{"compound": "trigonal ordered AlSe0.75S0.25", "space_group": "P3m1", "method": "optB88-vdW", "volume [Å³/atom]": 25.0}